Calculated properties

DFT (r2SCAN) predicts that SnGeP2 (Ima2) has a states at Fermi level with spin-orbit coupling of 0.24 per eV per atom.

DFT (r2SCAN) gives BaSr2Au2 (P21/m) a states at Fermi level with spin-orbit coupling of 0.61 per eV per atom.

DFT (r2SCAN) gives KAg4Hg3F12 (No. 204) a states at Fermi level with spin-orbit coupling of 0.31 per eV per atom.

DFT (r2SCAN) gives BaIr2Sb2 (No. 11) a states at Fermi level with spin-orbit coupling of 0.49 per eV per atom.

DFT (r2SCAN) gives HfZr2TaN (No. 123) a states at Fermi level with spin-orbit coupling of 0.57 per eV per atom and a cohesive energy with spin-orbit coupling of 6.64 eV/atom.

r²SCAN+rVV10 predicts that Y6AsP2Te3 (No. 12) has a states at Fermi level with spin-orbit coupling of 0.38 per eV per atom.

DFT (r2SCAN) gives Hf3PdN (No. 63) a states at Fermi level with spin-orbit coupling of 0.44 per eV per atom.

r²SCAN+U predicts that BiCo2O6 (No. 162) has a states at Fermi level with spin-orbit coupling of 0.57 per eV per atom.

DFT (r2SCAN) gives CaLaPtCu (No. 38) a states at Fermi level with spin-orbit coupling of 0.69 per eV per atom and a cohesive energy with spin-orbit coupling of 4.41 eV/atom.

r²SCAN+U predicts that Sr2TiTaO6 (No. 123) has a states at Fermi level with spin-orbit coupling of 0.13 per eV per atom.

r²SCAN+rVV10 predicts that Ba4PdBi8 (Pmm2) has a states at Fermi level with spin-orbit coupling of 0.45 per eV per atom.

DFT (r2SCAN) predicts that ScHf2In3 (P4/mmm) has a states at Fermi level with spin-orbit coupling of 0.51 per eV per atom.

DFT (r2SCAN) gives Ni3Sn (Fm-3m) a states at Fermi level with spin-orbit coupling of 0.66 per eV per atom.

DFT (r2SCAN) gives Ba2MgAu3In4 (P-4m2) a states at Fermi level with spin-orbit coupling of 0.56 per eV per atom.

DFT (r2SCAN) gives CaNi4Ir2 (No. 139) a states at Fermi level with spin-orbit coupling of 0.79 per eV per atom and a cohesive energy with spin-orbit coupling of 4.87 eV/atom.

DFT (r2SCAN) predicts that WMo6 (I4/mmm) has a states at Fermi level with spin-orbit coupling of 0.55 per eV per atom.

DFT (r2SCAN) predicts that NiRu4Ir5 (No. 123) has a states at Fermi level with spin-orbit coupling of 0.98 per eV per atom and a cohesive energy with spin-orbit coupling of 6.12 eV/atom.

DFT (r2SCAN) gives HfZr2 (No. 63) a states at Fermi level with spin-orbit coupling of 0.70 per eV per atom and a cohesive energy with spin-orbit coupling of 5.73 eV/atom.

r²SCAN+rVV10 predicts that Sr2PtI (P21/m) has a states at Fermi level with spin-orbit coupling of 0.40 per eV per atom.

DFT (r2SCAN) predicts that Ca2Au7Zn12 (No. 174) has a states at Fermi level with spin-orbit coupling of 0.34 per eV per atom.

DFT (r2SCAN) gives Sc3Au2Zn2 (Cmmm) a states at Fermi level with spin-orbit coupling of 0.81 per eV per atom.

r²SCAN+rVV10 predicts that Nb2WSe2S4 (No. 8) has a states at Fermi level with spin-orbit coupling of 0.27 per eV per atom.

r²SCAN+rVV10 predicts that Sn3SbTe2 (No. 107) has a states at Fermi level with spin-orbit coupling of 0.33 per eV per atom.

r²SCAN+rVV10 gives Sn3TeSe3 (No. 11) a states at Fermi level with spin-orbit coupling of 0.31 per eV per atom.